{"compound": "Sb on the Si site at the coincidence interface between tetragonal MoSi2(110) and Ti-terminated TiN(111)", "system": "substituting on the most open Si site, one solute atom per 0.71 nm², matched at 4:9 surface cells, rotated by 0.1°, TiN strained by 0.9% and 0.6%", "method": "DFT-r2SCAN", "remark": "not checked against measurements; an idealized interface, with no sites tried inside the TiN", "segregation energy from a substitutional site in bulk MoSi2 (negative if bound) [eV]": -0.56}
{"compound": "S substitution for Si at the (103)[010] symmetric tilt GB in C11b-type MoSi2", "system": "one impurity atom per 0.99 nm²", "method": "DFT-PBEsol", "remark": "not checked against measurements", "segregation energy from a substitutional site in bulk MoSi2 (negative if bound) (most stable site) [eV]": -0.35}
{"compound": "S replacing Mo at the coincidence heterointerface of the tetragonal polymorph of MoSi2, (110) face, and the Ta-terminated (0001) face of WC-prototype TaN", "system": "solute substitution for Mo at a distance of 0.5 Å from the interface plane, one solute per 0.71 nm², 4:9 surface-cell coincidence, 0.1° rotation, strain on TaN 2.8% and 2.5%", "method": "DFT-r2SCAN", "remark": "not checked against measurements; an idealized interface, with no sites tried inside the TaN", "segregation energy from a substitutional site in bulk MoSi2 (negative if bound) [eV]": -2.26}
{"compound": "Si substituting for Mo at the metastable form of the coincidence interface of tetragonal MoSi2(110) with O-terminated α-quartz SiO2(0001)", "system": "1 antisite/1.59 nm², 9:7 surface-cell match, twist angle 19°, strain in SiO2 of 4.4% and 4%", "method": "DFT-r2SCAN", "remark": "not checked against measurements; an idealized interface, with no sites tried inside the SiO2; the partner has distorted; the clean interface may be only metastable; the host has moments that may be an artifact", "segregation energy from a substitutional site in bulk MoSi2 (negative if bound) (most stable site) [eV]": -7.12}
{"compound": "S substituting for Si at the coincidence interface of tetragonal MoSi2(110) with Ru(0001)", "system": "substituting on the most open Si site, one solute atom per 1.24 nm², matched at 7:19 surface cells, rotated by 4.2°, Ru strained by 1.6% and 1.3%", "method": "DFT-r2SCAN", "remark": "not checked against measurements; an idealized interface, with no sites tried inside the Ru", "segregation energy from a substitutional site in bulk MoSi2 (negative if bound) [eV]": -0.71}
{"compound": "Si substituting for Mo at the coincidence interface of tetragonal MoSi2(110) with β-Si3N4(0001)", "system": "substituting on the most compressed Mo site, one antisite atom per 0.53 nm², matched at 3:1 surface cells, rotated by 29.9°, Si3N4 strained by 3.1% and 2.8%", "method": "DFT-r2SCAN", "remark": "not checked against measurements; an idealized interface, with no sites tried inside the Si3N4; the two sides sheared, so it depends on the coverage", "segregation energy from a substitutional site in bulk MoSi2 (negative if bound) [eV]": -4.84}
{"compound": "C substituting for Si at the coincidence interface of tetragonal MoSi2(110) with Si-terminated 3C-SiC(111)", "system": "one solute atom per 0.71 nm², matched at 4:9 surface cells, rotated by 0.1°, SiC strained by -2% and -2.3%", "method": "RPBE", "remark": "not checked against measurements; an idealized interface, with no sites tried inside the SiC; a lower, rearranged form isn't counted; the solute relaxes over 1 Å off that site", "segregation energy from a substitutional site in bulk MoSi2 (negative if bound) (most stable site) [eV]": -1.62}